crystal & symmetry & case & method & EA [eV] & lab value \\
\hline
orthorhombic GeSiO4 & No. 65 & (010) slab, 15.3-Å-thick slab & DFT (PBE) & 5.33 & - \\
orthorhombic TiO2 & No. 62 & (001) slab, 18.1-Å-thick slab & PBEsol+U & 3.13 & TiO2 (phase not stated): electron affinity = 4 eV \\
Hf2Zr2Se5S3 & - & atomically thin sheet & HSE06@PBE & 4.73 & - \\
rhombohedral YAlO3 & No. 167 & (11-20) slab, 5.3-Å-thick slab & DFT (PBE) & 2.38 & - \\